Calculated properties

When a vacancy on the silicon sublattice (VSi) in tetragonal HfSiO₄ (hafnium silicate) (I4₁/amd, no. 141) (total magnetization (μB): 1 for q = -3, 0 for q = -4, metastable minimum for q = -4) is calculated with HISS + one-dimensional multiphonon theory with HSE06 coupling (remark: one charge is never the lowest (negative U); from an extrapolated curve; other routes probably dominate; depends on where the coupling is taken; such values missed their lab check badly, and real capture can be far faster), the σ_p (direct multiphonon, 300 K, q = -4) is 1.3e-22 cm². When interstitial W in 4H-SiC (P63mc) (net spin 0 μB at charge +4 and 1 μB at charge +3) is calculated with HISS + one-dimensional multiphonon theory with HSE06 coupling (remark: an unsure charge correction; the repulsion is overstated; such values missed their lab check badly, and real capture can be far faster), the σ_p (direct multiphonon, 300 K, q = +3) is 6.5e-23 cm².